Calculated properties

## ZnTe (F-43m), +2% biaxial strain in the (111) plane, other dimensions held
bond-order (force field) results
E(ε) − E(0): 8.318 meV per atom
⟨σ_∥⟩ (tension positive): 2.262 GPa

## TaNb2N3 (Immm)
LDA results
volume: 10.4 Å3/atom

## NiInSn (Amm2)
PBEsol results
remark: doubtful
N(E) within ~0.2 eV of E_F: 0.510 states/eV per atom

## orthorhombic Al8 Mo1 Ti3 (Imm2), +1.5% (001) biaxial strain
PBEsol results
maximum first-shell bond length around titanium: 3.016 angstrom
out-of-plane strain ε_⊥ for the (001) orientation: -1.163 %

## AuSb, sheet
PBE+D3(BJ) results
N(E) within ~0.2 eV of E_F: 0.750 states/eV per atom

## Al4PAs3 (Pmm2), +2% biaxial strain in the (001) plane
PBEsol+D3(BJ) results
volume: 22.1 Å3/atom

## L12 TiPt3 (Pm-3m)
WC results
mean Fermi velocity ⟨v_F⟩: 2.791 10⁵ m/s

## fluorite-type CoSi2
PBEsol results
a: 5.312 angstrom
crystal density: 5.100 g cm⁻³
average nearest-neighbour interatomic distance: 2.300 angstrom
measured: a = 5.364 Å (cubic), density 4.954 g/cm³ (cubic)